DFT results

ωB97M-V/C-PCM//B3LYP-D4 predicts that the aqueous oxidation of the Si-H bond of Si(AsH2)(SiH3)(OH)-H (a cluster model of silicon with arsenic) by HO2⁻ (3 additional explicit water molecules, 1 M etchant, stepwise oxidation) (remark: this method missed its lab check) has a Gibbs energy of the reactant complex relative to the separated reactants (25 °C) of -18.3 kJ/mol, a Gibbs energy of the first transition state relative to the separated reactants (Si-O forms, 25 °C) of 11.7 kJ/mol, a Gibbs energy of the intermediate relative to the separated reactants (adduct, 25 °C) of -21.4 kJ/mol and a Gibbs energy of the product complex relative to the separated reactants (25 °C) of -455.7 kJ/mol.
PBE0-D3(BJ)/SMD//B3LYP-D4 gives the aqueous cleavage of the Si-O bond of Si(CH3)2(OH)-OSi(OH)3 (a cluster model of a low-k organosilicate) by H3PO4 (3 further explicit waters, etchant at 1 mol/L, direct path with no adduct) (remark: this method missed its lab check; a structure keeps a stray imaginary mode) a Gibbs energy of the reactant complex relative to the separated reactants (25 °C) of -3.8 kJ/mol.